DFT results

We ran r2SCAN ΔSCF on an O atom (neighbours Ga at 1.84 Å (which has 4 O), Ga at 2.06 Å (5 O), In at 2.08 Å (4 O)) in amorphous In-Ga-Zn-O (In:Ga:Zn = 2:3:1) (melt-quench model no. 7, without defects) (remark: not checked against measurements; a learned potential made the glass) and found that its O 1s XPS binding energy shift vs. the mean over O atoms in the defect-free film is -0.08 eV.
We ran PBEsol ΔSCF on HSE06 geometries on an O atom (bonded to 1 Al at 1.70 Å and 1 Hf at 1.90 Å with an angle of 147°; 1.5 Å from the defect's centre; 0.4 Å into the amorphous Al2O3 from the interface) at an O vacancy (charge +2; 0.5 Å into the amorphous Al2O3 from the interface) in a stack of a-HfO2-coated a-Al2O3 (remark: atoms' shifts narrowly missed their lab check; one small model of the interface; includes a wider rearrangement of the stack) and found that its O 1s binding energy shift relative to the average inside the defect-free amorphous Al2O3 is -0.33 eV, its oxygen 1s chemical shift excluding final-state screening, referred to the average photoemission line inside the amorphous Al2O3 film without the defect is 0.18 eV and its final-state contribution to the O 1s core-level shift relative to the mean line inside defect-free amorphous Al2O3 is -0.51 eV.
When an O atom (neighbours Ga at 1.91 Å (which has 5 O), In at 2.00 Å (5 O), In at 2.11 Å (6 O); 2.51 Å from the defect) at interstitial H (charge -1; as H on metal; nearest metals In at 1.8 Å, In at 1.9 Å, In at 2.9 Å, In at 3.0 Å and Ga at 3.7 Å) in a-In-Ga-O (cation ratio In:Ga = 2:1) is calculated with HSE06 ΔSCF on r2SCAN geometries (remark: not checked against measurements; a learned potential made the glass; usually not the lowest form at this charge; without the cell's charged background, about 0.2 eV higher per unit of positive charge), the O 1s XPS binding energy shift vs. the mean over O atoms in the defect-free film is -0.77 eV.
When an O atom (in OH; bonded to H, and to 2 Ga of the surface) of the adsorbed product of the step H2O → OH* + H* (H2O dissociates at a bond to H) on adsorbate-free β-Ga2O3(010) (adsorption density 0.73 nm⁻²) is calculated with HSE06 ΔSCF on r2SCAN+rVV10 geometries (remark: not checked against measurements; the surface is metastable, as it has a lower form; the product may have lower forms), the XPS chemical shift of O 1s vs. O bonded to 2 H in H2O(g) is -1.61 eV.